[PBEsol] Zn3PSb (P3m1), at 2 GPa: volume = 18.2 Å³/atom